First-principles data

Crystal; System; Theory; Remark; Saddle-point energy with respect to the gaseous reactant [eV]
BH3* → BH2* + H* on Mo(110) precovered with 4.5 N(CH3)2/nm²; surface cell area 1.12 nm²; r2SCAN+rVV10//rev-vdW-DF2; "the same calculation in rev-vdW-DF2 missed its lab check on clean surfaces' barriers; the layer rearranges into a higher form than its reference, and a lower one may exist; any barrier to entering the layer is left out"; -2.42